[r2SCAN+rVV10] C40H24CuN6O6 [P-1]: hole effective mass at 22° from the normal to the bc plane = 1.5 m0, effective mass of holes at an angle of 12° to [011] = 23 m0, effective mass of holes at an angle of 21° to [01−1] = 50 m0
[r2SCAN meta-GGA] Sr2AmTaO6 [P21/c]: hole effective mass along the b axis = 4.3 m0, effective mass of holes at an angle of 4° to [10−1] = 6.6 m0, hole effective mass at 23° from the normal to the bc plane = 8.7 m0
[r2SCAN+U] monoclinic TlMn3(BO3)4 [#5]: hole effective mass at 19 degrees from the crystallographic c direction = 1.5 m0, hole effective mass at 19° from the normal to the bc plane = 5.5 m0, hole effective mass along the b axis = 5.8 m0
[r2SCAN+rVV10] monoclinic C7H13N3O3 [#4]: hole effective mass along the b axis = 11 m0
[r2SCAN meta-GGA] tetragonal Zn2GaPN4 [#82]: hole effective mass in the ab plane = 1.0 m0, c-axis hole effective mass = 1.4 m0
[r2SCAN meta-GGA] CaSnN2 [I-42d]: hole effective mass in the ab plane = 3.3 m0, c-axis hole effective mass = 0.51 m0
[r2SCAN meta-GGA] trigonal PbZn2F6 [#162]: hole effective mass in the ab plane = 1.6 m0, c-axis hole effective mass = 1.0 m0
[r2SCAN+rVV10] triclinic C33H24N4 [#1]: a-axis hole effective mass = 1.4 m0
[r2SCAN meta-GGA] orthorhombic NaBi(CO3)2 [#26]: a-axis hole effective mass = 2.1 m0, hole effective mass along the b axis = 5.7 m0, c-axis hole effective mass = 21 m0
[r2SCAN meta-GGA] rhombohedral BaPdO3 [#166]: hole effective mass in the ab plane = 2.3 m0, c-axis hole effective mass = 4.6 m0
[r2SCAN meta-GGA] Na2LiGaP2 [Cmce]: c-axis hole effective mass = 0.52 m0, a-axis hole effective mass = 0.56 m0, hole effective mass along the b axis = 3.0 m0
[r2SCAN+rVV10] triclinic C13H15ClO7 [#1]: hole effective mass along the b axis = 2.0 m0, hole effective mass at 7° from the normal to the bc plane = 7.7 m0
[r2SCAN+rVV10] C3H7CdNO6 [Pna21]: a-axis hole effective mass = 26 m0, c-axis hole effective mass = 32 m0, hole effective mass along the b axis = 36 m0
[r2SCAN meta-GGA] trigonal InAlTeO6 [#163]: hole effective mass in the ab plane = 16 m0, c-axis hole effective mass = 3.6 m0
[r2SCAN meta-GGA] johachidolite (CaAlB3O7): a-axis hole effective mass = 1.2 m0, c-axis hole effective mass = 4.8 m0, hole effective mass along the b axis = 10 m0
[r2SCAN meta-GGA] monoclinic Cu2ZrTe2Se [#12]: hole effective mass along the b axis = 0.15 m0, hole effective mass at 11 degrees from the crystallographic c direction = 0.86 m0, hole effective mass at 11° from the normal to the bc plane = 1.5 m0